Calculated properties

Q: What does RPBE//rev-vdW-DF2 give for CCCHCHCHO adsorbed on Cu(111) (remark: the same calculation in rev-vdW-DF2 missed its lab check)?
A: The formation energy (against CH4(g), H2O(g) and H2(g)) is 9.47 eV.

Task: estimate the r2SCAN result for an H atom (neighbours Ga at 1.59 Å (which has 3 O), In at 2.25 Å (4 O); nearest O at 2.66 and 2.77 Å) at an O vacancy holding one H (charge 0; as H on metal; the missing O was bonded to 2 In and 1 Ga; nearest metals Ga at 1.6 Å, In at 2.3 Å, In at 3.2 Å, Ga at 3.3 Å and In at 3.6 Å) in amorphous InGaZnO4 of low density (4.75 g/cm³) (remark: not checked against measurements; a learned potential made the glass; this form is never the stable one in HSE06).
Answer: isotropic ¹H hyperfine coupling 7.1 MHz, principal ¹H hyperfine value (smallest in size) 5.8 MHz, principal ¹H hyperfine value (middle in size) 6.6 MHz and principal ¹H hyperfine value (largest in size) 8.9 MHz

Q: What does transition-state theory on rev-vdW-DF2//r2SCAN+rVV10 give for H2 adsorbed on a full inhibitor layer of acetic acid (bound by AcOH + OH* → C2H3O2* + H2O; 5.7 per nm²) on wurtzite CoO(0001) with 5.7 bridging OH per nm² (a model of cobalt's native oxide) (1.40 nm² cell, gas at 10 Pa) (remark: r2SCAN+rVV10 missed its lab check on layers' densities and losses; this method nearly closes the oxide's gap)?
A: The log10 of the equilibrium fractional coverage by the intact molecule, ignoring reactions (250 °C) is -8.4.

Task: estimate the r2SCAN result for polar o-HfO$_{2}$ with 9.38% of the cations replaced by Ba and 4.69% of the O sites left vacant as compensation (stress-free, one quasi-random Hf29Ba3O61 cell, single domain, axis 1 the long one and 3 along the polarization as counted from fluorite) (remark: not checked against measurements; a more distorted form of the stress-free polar phase is lower).
Answer: elastic constant C44 78 GPa, elastic constant C55 67 GPa and elastic constant C66 97 GPa

Task: estimate the PBEsol result for a 6-atom Sn cluster on Ti(0001) (lowest form found, unreacted with the surface) (remark: the same calculation in r2SCAN+rVV10 missed its lab check; the program warned about an electronic state; the slab's magnetism may be an artefact).
Answer: binding energy per atom against isolated adatoms (positive if bound) 0.14 eV, energy to detach one atom as an isolated adatom 0.09 eV, binding energy per atom against free atoms (positive if bound) 4.69 eV, energy to split into adsorbed clusters of 4 and 2 atoms 0.06 eV and energy to split into adsorbed clusters of 3 and 3 atoms -0.05 eV

Task: estimate the r2SCAN result for a free-standing 1.11 nm thick (001) film of NiSi (space group Pnma) (16 atomic layers, both faces Si-terminated and cut 0.59 Å above the next Ni layer) (remark: this method missed its lab check on elements' work functions).
Answer: work function 4.51 eV

Q: What does HSE06 (relaxed in HSE06) give for N on O's site in amorphous Ga-Zn oxide (Ga:Zn = 1:5) (at an O site originally bonded to Zn at 1.85 Å, Zn at 1.94 Å, Zn at 2.02 Å, Zn at 2.44 Å) (remark: a learned potential made the glass; not checked against measurements, and a related check on crystals missed; one site in one model; includes a lasting rearrangement of the glass)?
A: The transition level below conduction band (+1/0) is 0.90 eV, the transition level below conduction band (0/-1) is 0.93 eV, the transition level above valence band (+1/-1) is 1.65 eV, the transition level above valence band (+1/0) is 1.67 eV and the transition level above valence band (0/-1) is 1.64 eV.

Task: estimate the ωB97X-D3(BJ) result for gaseous PCl2(NEt2)⁺ (doublet, cation of: dichloro(diethylamino)phosphine) (remark: the ion is at best metastable).
Answer: Hirshfeld charge on the P atom 0.40 e, Hirshfeld charge on each Cl atom 0.09 e, Hirshfeld charge on the diethylamido ligand 0.42 e, Hirshfeld spin population on the P atom 0.38, Hirshfeld spin population on each Cl atom 0.10 and Hirshfeld spin population on the diethylamido ligand 0.41

Q: What does rev-vdW-DF2 on r2SCAN+rVV10 geometries give for one N2 molecule in non-crystalline Si$_{4}$O$_{5}$N$_{2}$ (at one cell's bottleneck, in a ring of 6 Si, 3 N and 3 O atoms, centred 1.89 Å from the nearest atom of the undisturbed glass, closest contact N to O 2.50 Å) (remark: not checked against measurements; a learned potential made the glass)?
A: The barrier to permeation (highest point of the easiest path through the glass, relative to the free gas) is 1.53 eV and the barrier to diffusion (highest point of the easiest path through the glass, relative to the lowest site) is 1.80 eV.

Q: What does DD-RSH-CAM give for aluminum-site tungsten in AlAs (remark: spin-orbit coupling matters here, and is left out; less sure for a partly filled d or f shell)?
A: The transition level above valence band (+1/0) is 1.39 eV, the transition level below conduction band (+1/0) is 0.85 eV, the transition level above valence band (0/-1) is 1.98 eV and the transition level below conduction band (0/-1) is 0.26 eV.

Q: What does PBE0-D3(BJ)//ωB97X-D3(BJ) give for the gas-phase dissociation GeH3(NEt2) → GeH2(NEt2) + H (remark: not checked against measurements)?
A: The bond dissociation energy at 0 K is 3.18 eV.

Task: estimate the r2SCAN result for Sn on the Si site at the Σ11 (113)[1$\bar{1}$0] symmetric tilt grain boundary in fluorite CoSi$_{2}$ (substituting for Si 2.3 Å from the boundary plane, one solute atom per 0.94 nm²) (remark: not checked against measurements).
Answer: segregation energy from a substitutional site in bulk CoSi2 (negative if bound) -0.47 eV

Q: What does PBEsol ΔSCF on r2SCAN+rVV10 geometries give for a surface W atom (bonded to H and 10 W, and to C of the adsorbate; level with the adsorbate-free surface's top heavy atom; one of 2 alike) beside reacted SiMe2(NMe2)2 (split into C5H15N2Si (on W) and CH3 (on W)) on clean W(110) (coverage 0.88 per nm²) (remark: its lab check passed, but had no case like this; other products may be lower)?
A: The core-level W 4f7/2 binding energy (from the Fermi level, calibrated to one measured line) is 31.22 eV and the core-level W 4f7/2 binding-energy shift (relative to the substrate's own line) is -0.17 eV.

Q: What does transition-state theory on rev-vdW-DF2//r2SCAN+rVV10 give for the reaction Ru(EtCp)2 → Ru(EtCp)* + EtCp* (Ru(EtCp)2 = bis(ethylcyclopentadienyl)ruthenium) on Ru(0001), with a quarter layer of O in hcp hollows (2×2) (1.01 nm² cell, gas at 10 Pa) (remark: this method missed its lab check on sticking probabilities; a structure isn't fully relaxed; crowded by its periodic images; the product can fall back, so it assumes a further step that takes 1 s; the saddle may be that of another motion; with estimated vibrations)?
A: The log10 of the net rate per site in s⁻¹, ignoring competing reactions (150 °C) is -6.6, the log10 of the net rate per site in s⁻¹, ignoring competing reactions (250 °C) is -5.8, the log10 of the net rate per site in s⁻¹, ignoring competing reactions (350 °C) is -7.0 and the log10 of the net rate per site in s⁻¹, ignoring competing reactions (450 °C) is -7.9.

Q: What does a collision-limit estimate on PBE0-D3(BJ) with Lindemann falloff give for the gas-phase reaction HfF4 → HfF3 + F (remark: not checked against measurements)?
A: The log10 of an upper bound on the rate constant in s⁻¹ (300 °C, in 100 Pa of N2) is -41.6.

Task: estimate the RPBE result for the hcp Ru(0001) / Si-terminated fluorite NiSi2(111) junction (listed from the bottom up, matched at 13:7 surface cells, strained by up to 1.7%, each crystal's close-packed rows turned from the last one's by 5°) (remark: the same calculation in r2SCAN missed its lab check; an idealized interface).
Answer: work of adhesion (between the lower Ru and the upper NiSi2) 3.00 J/m²